DFT results

A surface Cu atom (bonded to 9 Cu, and to Si of the adsorbate; level with the adsorbate-free surface's top heavy atom; one of 2 alike) beside reacted Si2Cl6 (split into Cl5Si2 (on Cu) and Cl (on Cu)) on bare Cu(111) (coverage 1.14 per nm²) was studied in PBEsol ΔSCF on r2SCAN+rVV10 geometries (remark: its lab check passed, but had no case like this; other products may be lower), where its core-level Cu 2p3/2 binding energy (from the Fermi level, calibrated to one measured line) equals 932.93 eV and its core-level Cu 2p3/2 binding-energy shift (relative to the substrate's own line) equals 0.12 eV.